{"compound": "trigonal N2SZr2", "space_group": "#164", "method": "DFT-r2SCAN", "magnetic moment [Bohr magnetons per atom]": 0.00}
{"compound": "tetragonal SnF2 (tin difluoride)", "space_group": "#136", "method": "an independent-particle absorption spectrum (r2SCAN, shifted to HSE06's gap)", "double refraction for 589 nm light": 0.030, "refractive index at a wavelength of 589 nm": 1.96, "calculated absorption onset relative to the band gap [eV]": 0.24}
{"compound": "rhombohedral B3CSc4", "space_group": "#166", "method": "DFT-r2SCAN", "atomic volume [Å³/atom]": 13.8}
{"compound": "tetragonal AcLiSSb2", "space_group": "#129", "method": "r2SCAN+rVV10", "atomic volume [Å³/atom]": 25.5}
{"compound": "Tl3VO4", "space_group": "P63", "method": "DFT-r2SCAN", "ε∞ (r2SCAN)": 4.55}
{"compound": "hexagonal B4HgN4", "space_group": "#187", "method": "optB86b-vdW", "atomic volume [Å³/atom]": 16.1}
{"compound": "cubic K4Se4Zr", "space_group": "#215", "method": "r2SCAN with independent particles and HSE06's gap, at 589 nm", "refractive-index anisotropy Δn at 589 nm (when below the direct energy gap)": 0.000, "index of refraction at λ = 589 nm (if hν is below the direct bandgap)": 2.13}
{"compound": "trigonal As2BaCd2", "space_group": "#164", "method": "DFT-r2SCAN", "crystal density [g cm⁻³]": 6.13, "E_hull (compound itself excluded from the hull) [meV per atom]": 13, "atomisation energy per atom [eV per atom]": 2.78}
{"compound": "orthorhombic AuF2LaO", "space_group": "#62", "method": "DFT-HSE06", "calculated bandgap [eV]": 3.97}
{"compound": "CaTiO3", "space_group": "R-3", "method": "DFT-HSE06", "calculated direct gap Eg^dir [eV]": 5.43, "expt.": "CaTiO3 (orthorhombic perovskite, Pnma): smallest direct gap 3.5 eV (Gamma-Gamma, approximate)"}
{"compound": "monoclinic HNTi2", "space_group": "#11", "method": "DFT-PBEsol", "square-wire resistivity ρ (w = 8 nm, T = 300 K) [μΩ cm]": 40.1}
{"compound": "tetragonal Ba2CuH6Li", "space_group": "#123", "method": "a calculation of effective masses (r2SCAN on HSE06's structure, without spin-orbit coupling)", "direction-averaged hole mass [mₑ]": 0.35, "conduction-band density of states effective mass [mₑ]": 0.60, "lightest principal electron mass [mₑ]": 0.51, "electron effective mass in the heaviest direction [mₑ]": 0.65, "splitting between the lowest and next conduction bands at the conduction band minimum [eV]": 0.08, "hole DOS mass [mₑ]": 0.37}
{"compound": "cubic BaSn3", "space_group": "#221", "system": "wavelength: 532, thickness: 10", "method": "DFT-PBE", "lowest principal plasma energy [eV]": 4.28, "R at 532 nm [%]": 77, "plasmonic figure of merit −ε′/ε″ at 532 nm": 1.40, "L* value": 91, "a*": 1, "CIE 1976 colour parameter b*": 0.00}
{"compound": "rhombohedral Na3OS3V", "space_group": "#160", "method": "r2SCAN+rVV10", "crystal density [g cm⁻³]": 2.47, "E_hull (compound itself excluded from the hull) [meV per atom]": 48, "atomisation energy per atom [eV per atom]": 4.07}
{"compound": "orthorhombic BaPb2Ra", "space_group": "#38", "method": "PET-MAD, harmonic (on a structure that the potential relaxed and DFT didn't)", "lowest Γ-point optical phonon frequency from a machine-learned potential (negative if imaginary) [cm⁻¹]": 43, "ω_max(Γ) (MLIP, no LO-TO splitting) [cm⁻¹]": 101, "lowest phonon frequency at cell-doubling wavevectors from a machine-learning potential (negative if imaginary) [cm⁻¹]": 17, "most negative phonon frequency (MLIP, 0 if no imaginary modes) [cm⁻¹]": 0, "upper limit of the phonon spectrum predicted by an ML potential [cm⁻¹]": 101, "mean phonon frequency ⟨ω⟩ (MLIP) [cm⁻¹]": 61}
{"compound": "tetragonal Al2Ru2Si", "space_group": "#139", "method": "DFT-r2SCAN", "magnetic moment [Bohr magnetons per atom]": 0.00}
{"compound": "NbP3O10", "space_group": "P1", "method": "DFT-r2SCAN", "low-frequency dielectric constant": 5.2}
{"compound": "Ba2YTaO6", "space_group": "Fm-3m", "method": "DFT-r2SCAN", "high-frequency dielectric constant": 4.27}
{"compound": "TlI-type thallium monobromide", "method": "a calculation of masses (PBEsol's bands fitted to HSE06's, with spin-orbit coupling)", "HSE06 conduction-band complexity factor": 2.3, "n-type DOS effective mass md* at the HSE06 level [mₑ]": 0.58, "smallest principal electron effective mass (HSE06) [mₑ]": 0.31, "HSE06 conduction-band effective mass in the heavy-mass direction [mₑ]": 0.35, "HSE06 minimum direct CB1–CB2 splitting near the CBM [eV]": 0.39, "assured electron complexity factor (HSE06)": 2.0}
{"compound": "NaTc3O9", "space_group": "P-3m1", "method": "DFT-r2SCAN", "heat of formation [eV per atom]": -1.59}
{"compound": "tetragonal CuSiZr", "space_group": "#139", "method": "DFT-r2SCAN", "magnetic moment [Bohr magnetons per atom]": 0.00}
{"compound": "orthorhombic Ag2S4SiTl2", "space_group": "#72", "method": "r2SCAN+rVV10", "calculated direct gap Eg^dir [eV]": 1.90}
{"compound": "BaMgTa2O6", "space_group": "R3", "method": "DFT-PBEsol", "atomic volume [Å³/atom]": 12.6}
{"compound": "CaZn4O5", "space_group": "I-4", "method": "DFT-r2SCAN", "atomic volume [Å³/atom]": 12.7}
{"compound": "LiTi5N6", "space_group": "C2/m", "method": "DFT-r2SCAN", "hyperbolic bandwidth [eV]": 0.00, "chroma √(a*² + b*²)": 14, "L* value": 54, "a*": 14, "CIE 1976 colour parameter b*": -3, "lowest principal plasma energy [eV]": 4.51}
{"compound": "rhombohedral BSe2Ta2", "space_group": "#166", "method": "r2SCAN+D4", "current spin polarization (I_maj − I_min)/(I_maj + I_min) [%]": 0.0, "√⟨v_F²⟩ [10⁵ m/s]": 6.10, "lowest plasma frequency ωp along any direction [eV]": 1.50, "ħω_p (largest principal component) [eV]": 4.73, "ρλ product [10⁻¹⁶ Ω m²]": 19.6, "ρλ figure of merit along the optimum axis [10⁻¹⁶ Ω m²]": 13.8}
{"compound": "Li5Hg3", "space_group": "P63/mcm", "method": "r2SCAN, for the best-conducting or the mean polarisation", "lowest plasmon energy ħω_p (highest-conductivity or averaged polarization) [eV]": 7.02}
{"compound": "K2NaB3F12", "space_group": "P213", "method": "a learned potential, on a structure that the potential relaxed and DFT didn't", "volume of the MLFF-optimized structure without DFT optimization [Å³/atom]": 15.80}
{"compound": "tetragonal Co2IrTi", "space_group": "#123", "method": "DFT-r2SCAN", "current polarization (j_↑ − j_↓)/(j_↑ + j_↓) [%]": -56, "lowest plasma frequency ωp along any direction [eV]": 4.05, "ħω_p (largest principal component) [eV]": 5.11, "ρλ product [10⁻¹⁶ Ω m²]": 10.8, "ρλ figure of merit along the optimum axis [10⁻¹⁶ Ω m²]": 7.4, "worst-axis ρλ product [10⁻¹⁶ Ω m²]": 14.1}
{"compound": "LiRu3Al4", "space_group": "Pmmm", "method": "DFT-r2SCAN", "resistivity ρ at 300 K [μΩ cm]": 13.9}
{"compound": "cubic AuBiPb", "space_group": "#216", "method": "DFT-PBEsol", "Allen–Dynes log-average phonon frequency (SOC included) [meV]": 5.3, "clean-limit London penetration depth with spin-orbit coupling [nm]": 56, "ξ0 (clean limit, with SOC) [nm]": 548, "relative spread of the superconducting gap Δk across the Fermi surface with spin–orbit coupling (SOC) [%]": 16, "λ × mean-squared phonon energy with spin-orbit interaction [meV²]": 31}
{"compound": "monoclinic Cr2HgO8Zn", "space_group": "#6", "method": "r2SCAN+rVV10", "calculated direct gap Eg^dir [eV]": 2.15}